Computed values

clean (0001) surface of ruthenium, surface Ru atom (bonded to 9 Ru, and to W of the adsorbate; level with the adsorbate-free surface's top heavy atom; one of 2 alike) beside the adsorbed product of the step WCl4* → WCl3* + Cl* (earlier: WCl5 dissociates at its bond to Cl), coverage 0.99 × 10¹⁴ cm⁻² / r2SCAN on r2SCAN+rVV10 geometries (remark: the product may have lower forms) / ground-state q_Bader(Ru) -0.14 e / Bader atomic charge q(Ru) in the core-hole final state, hole charge counted -0.43 e / full span of initial-state Ru 3d5/2 XPS shifts within the set of like atoms (highest − lowest) 0.10 eV
bare RuAl(110), surface Ru atom (bonded to H, 6 Al and 4 Ru, and to Ge of the adsorbate; 0.1 Å above the adsorbate-free surface's top heavy atom; one of 2 alike) beside reacted GeH4 (split into GeH2 (on Ru) and 2 × H (on Ru)), coverage 1.00 per nm² / r2SCAN on r2SCAN+rVV10 geometries (remark: other products may be lower) / ground-state q_Bader(Ru) -1.63 e / Bader atomic charge q(Ru) in the core-hole final state, hole charge counted -1.52 e